When Cd migration by the vacancy mechanism in Ti (P63/mmc) (on Ti's site, paired with a vacancy of Ti) is calculated with optB86b-vdW on r2SCAN geometries (remark: the same calculation in r2SCAN missed its lab check on differences between solutes; a structure wasn't relaxed in its final electronic state), the activation energy of diffusion with equilibrium vacancies is 2.62 eV and the activation energy of diffusion at a fixed vacancy concentration is 0.44 eV.

When Be migration by the vacancy mechanism in Mo2C (Pbcn) (on Mo's site, paired with a vacancy of Mo, axes a < c < b, rich limits set by the pure elements or spontaneous vacancies, ignoring other compounds) is calculated with PBEsol on r2SCAN geometries (remark: the same calculation in r2SCAN missed its lab check; diffusion in real samples may be far faster), the activation energy of diffusion with equilibrium vacancies (Mo-rich) is 5.11 eV and the activation energy of diffusion with equilibrium vacancies (C-rich) is 4.80 eV.

When vacancy-assisted W migration in MoP (molybdenum phosphide) (P-6m2, no. 187) (substitutional on the Mo site, paired with a Mo vacancy, chemical potentials limited by the elemental phases or spontaneous vacancy formation, competing compounds neglected) is calculated with PBEsol on r2SCAN geometries (remark: the same calculation in r2SCAN missed its lab check; a structure wasn't relaxed in its final electronic state; diffusion in real samples may be far faster), the activation energy of diffusion with equilibrium vacancies (Mo-rich) is 6.79 eV and the activation energy of diffusion with equilibrium vacancies (P-rich) is 5.27 eV.

We ran optB86b-vdW on r2SCAN geometries on vacancy-assisted La migration in Mo (molybdenum) (Im-3m, no. 229) (Mo-site substitutional–vacancy pair, vacancy also on the Mo site) (remark: the same calculation in r2SCAN missed its lab check on differences between solutes) and found that its activation energy of diffusion with equilibrium vacancies is 3.75 eV and its activation energy of diffusion at a fixed vacancy concentration is 0.85 eV.

We ran PBEsol on r2SCAN geometries on vacancy-assisted Al migration in RuSi (ruthenium monosilicide) (Pm-3m, no. 221) (substitutional on the Si site, paired with a Si vacancy, chemical potentials limited by the elemental phases or spontaneous vacancy formation, competing compounds neglected) (remark: the same calculation in r2SCAN missed its lab check; diffusion in real samples may be far faster) and found that its activation energy of diffusion with equilibrium vacancies (Ru-rich) is 2.64 eV and its activation energy of diffusion with equilibrium vacancies (Si-rich) is 3.56 eV.

When vacancy-assisted Fe migration in Ta2C (tantalum hemicarbide) (P-3m1, no. 164) (substitutional on the Ta site, paired with a Ta vacancy, chemical potentials limited by the elemental phases or spontaneous vacancy formation, competing compounds neglected) is calculated with optB86b-vdW on r2SCAN geometries (remark: the same calculation in r2SCAN missed its lab check; diffusion in real samples may be far faster), the activation energy of diffusion with equilibrium vacancies (Ta-rich) is 7.75 eV and the activation energy of diffusion with equilibrium vacancies (C-rich) is 6.75 eV.

When vacancy-assisted Mn migration in Pd2Si (palladium silicide) (P-62m, no. 189) (substitutional on the Pd site, paired with a Pd vacancy, chemical potentials limited by the elemental phases or spontaneous vacancy formation, competing compounds neglected) is calculated with PBEsol on r2SCAN geometries (remark: the same calculation in r2SCAN missed its lab check; diffusion in real samples may be far faster), the activation energy of diffusion with equilibrium vacancies (Pd-rich) is 3.01 eV and the activation energy of diffusion with equilibrium vacancies (Si-rich) is 1.86 eV.

We ran r2SCAN meta-GGA on vacancy-assisted Zn migration in Ti2AlN (P63/mmc, no. 194) (Al-site substitutional–vacancy pair, vacancy also on the Al site) (remark: this method missed its lab check; diffusion in real samples may be far faster) and found that its activation energy of diffusion with equilibrium vacancies (against bulk Al) is 4.05 eV.

When vacancy-assisted La migration in WC (tungsten carbide) (P-6m2, no. 187) (substitutional on the W site, paired with a W vacancy, chemical potentials limited by the elemental phases or spontaneous vacancy formation, competing compounds neglected) is calculated with optB86b-vdW on r2SCAN geometries (remark: the same calculation in r2SCAN missed its lab check; may not be converged with the cell's size; diffusion in real samples may be far faster), the activation energy of diffusion with equilibrium vacancies (W-rich) is 9.15 eV and the activation energy of diffusion with equilibrium vacancies (C-rich) is 8.66 eV.

We ran optB86b-vdW on r2SCAN geometries on vacancy-assisted vanadium migration in TiAl3 (titanium trialuminide) (I4/mmm, no. 139) (initial V substitution on the Al sublattice with an Al vacancy, most stable pair places V on a Ti site, chemical-potential bounds set by the pure elements or zero vacancy formation energy, no other compounds considered) (remark: the same calculation in r2SCAN missed its lab check; a lower, disordered structure isn't counted; an upper bound; diffusion in real samples may be far faster) and found that its activation energy of diffusion with equilibrium vacancies (Ti-rich) is 2.82 eV and its activation energy of diffusion with equilibrium vacancies (Al-rich) is 3.36 eV.

When vacancy-assisted Rh migration in MoC (molybdenum monocarbide) (P-6m2, no. 187) (substitutional on the C site, paired with a C vacancy, chemical potentials limited by the elemental phases or spontaneous vacancy formation, competing compounds neglected) is calculated with RPBE on r2SCAN geometries (remark: the same calculation in r2SCAN missed its lab check; an upper bound; diffusion in real samples may be far faster), the activation energy of diffusion with equilibrium vacancies (Mo-rich) is 3.19 eV and the activation energy of diffusion with equilibrium vacancies (C-rich) is 3.56 eV.

We ran r2SCAN meta-GGA on vacancy-assisted Na migration in W2C (ditungsten carbide) (P-31m, no. 162) (substitutional on the W site, paired with a W vacancy, chemical potentials limited by the elemental phases or spontaneous vacancy formation, competing compounds neglected) (remark: this method missed its lab check; diffusion in real samples may be far faster) and found that its activation energy of diffusion with equilibrium vacancies (W-rich) is 4.58 eV and its activation energy of diffusion with equilibrium vacancies (C-rich) is 4.54 eV.